We ran PBE on a Ga_{Si} center (site 1 of 3) in ZrSiC2 in P3m1 (doped with 16.7% gallium) (remark: doubtful) and found that its net spin moment of the cell is 0.095 μB and its largest spin moment on one atom is 0.022 μB.
We ran HSEsol on a Cd_{Bi} center in a sheet of BiSbSeTe2 (1/4 substitution) (remark: doubtful) and found that its net spin moment of the cell is 0.004 μB and its largest spin moment on one atom is 0.001 μB.
When a neutral H_{i} center in AgInCr2O8 in I-4 (24-atom simulation cell) is calculated with PBE (remark: doubtful: the moment doesn't fit the electron count, so bands are partly filled on this k-mesh), the net spin moment of the cell is 0.674 μB and the largest spin moment on one atom is 0.447 μB.
We ran PBEsol on a Mn_{Fe} center in ScBi2FeO6 in R3 (1/4 substitution) (remark: not the ground state) and found that its net spin moment of the cell is 19 μB and its largest spin moment on one atom is 3.679 μB.
When a neutral v_{Hg} center (site 3 of 3) in HgZnS2 in P3m1 (36-atom simulation cell) is calculated with PBE (remark: doubtful), the net spin moment of the cell is 0.119 μB and the largest spin moment on one atom is 0.030 μB.
We ran r²SCAN on an Ag_{Hg} center in HgMnO3 in Pm-3m (doped with 12.5% silver) and found that its net spin moment of the cell is 24.76 μB and its largest spin moment on one atom is 2.387 μB.
We ran PBE on a P_{O} center in zircon-type HfSiO4 (1/24 substitution) and found that its net spin moment of the cell is 1 μB and its largest spin moment on one atom is 0.277 μB.
When a neutral v_{P} center in B3PSb2 in P3m1 (in-plane biaxial strain of +1%, (0001) orientation (pseudocubic {111}), 54-atom simulation cell) is calculated with PBEsol+D3(BJ) (remark: doubtful: the moment doesn't fit the electron count, so bands are partly filled on this k-mesh), the net spin moment of the cell is 0.778 μB and the largest spin moment on one atom is 0.090 μB.
We ran PBEsol on a neutral v_{Fe} center in La2FeAlO6 in R-3 (40-atom simulation cell) and found that its net spin moment of the cell is 6 μB and its largest spin moment on one atom is 1.588 μB.
We ran LDA on a P_{S} center (next to 3 Hf) in HfSnS4 in P-3m1 (1/16 substitution) (remark: doubtful) and found that its net spin moment of the cell is 0.005 μB and its largest spin moment on one atom is 0.001 μB.
We ran PBE on a neutral v_{Si} center (site 5 of 5) in GeSi5N8 in Pm (28-atom simulation cell) (remark: doubtful) and found that its net spin moment of the cell is 4 μB and its largest spin moment on one atom is 0.341 μB.
When a neutral Cr vacancy in GeCrTe3 in R-3 (30-atom cell) is calculated with rev-vdW-DF2 (remark: doubtful: the moment doesn't fit the electron count, so bands are partly filled on this k-mesh), the net spin moment of the cell is 13.78 μB and the largest spin moment on one atom is 3.021 μB.